First-principles data

crystal & space group & theory & magnetic moment [μB/atom] \\
\hline
zirconium diarsenide & Pnma, #62 & DFT-r2SCAN & 0.0 \\
AuLi3 & Fm-3m, #225 & r2SCAN+rVV10 & 0.0 \\
Mg2NbBO6 & Pnma & DFT-r2SCAN & 0.0 \\
SrK2Sb2O7 & C2/c, #15 & DFT-r2SCAN & 0.0 \\
Ga2AgSbTe2 & Cmc21, #36 & HSE06+D3 & 0.0 \\
Li4H & Pm-3m, #221 & DFT-r2SCAN & 0.0 \\
PbPa2C & P63/mmc, #194 & DFT-r2SCAN & 0.0 \\
actinium trihydride & P63/m, #176 & r2SCAN+rVV10 & 0.0 \\